crystal, case, functional, result
gaseous Mo(CO)5(PH3)⁺, "doublet, cation of: pentacarbonyl(phosphine)molybdenum", ωB97X-D3(BJ), Hirshfeld charge on the Mo atom 0.27 e; least positive Hirshfeld charge on one carbonyl ligand 0.08 e; most positive Hirshfeld charge on one carbonyl ligand 0.10 e; Hirshfeld charge on the phosphine ligand 0.32 e; Hirshfeld spin population on the Mo atom 0.69; lowest Hirshfeld spin population on one carbonyl ligand 0.04
H-covered Si(001)-2×1, "reaction H* + H* → H2(g) (recombinative desorption) at neighbouring atoms of two dimers in one row (Si-H and Ge-H), 2.36 nm² cell", r²SCAN+rVV10, H-H distance at the transition state (a bond that the reaction forms) 0.80 Å; Si-H distance at the transition state (a bond that the reaction breaks) 2.27 Å; Ge-H distance at the transition state (a bond that the reaction breaks) 2.33 Å; lower bound on the transition state's imaginary frequency 286 cm-1